## B2NAs in P-4m2, +1.6% uniaxial strain along [001]
optPBE-vdW results
remark: doubtful: the gap is so narrow that the bands may be crossed or inverted
calculated smallest direct gap: 0.134 eV

## Cd3HgSTe3 in P3m1, -1% uniaxial strain along [11-20]
r2SCAN results
lattice constant a: 4.528 Å
lattice constant c: 14.80 Å
density: 6.062 g/cm³
mean distance to the nearest neighbour: 2.724 Å
shortest distance from Hg to its first shell of neighbours: 2.810 Å
longest distance from Hg to its first shell of neighbours: 2.829 Å

## tetragonal CdGeBi2 in I-42d
r2SCAN+SOC results
volume: 35 Å³ per atom

## tetragonal LiCuInAlS4 in I-4
PBEsol results
elastic constant C33: 87.57 GPa
elastic constant C44: 30.98 GPa
highest zone-centre vibration of the computed cell: 423.0 cm⁻¹
Poisson's ratio (Hill average): 0.326
longitudinal speed of sound in a polycrystal: 5.128 km/s
transverse speed of sound in a polycrystal: 2.609 km/s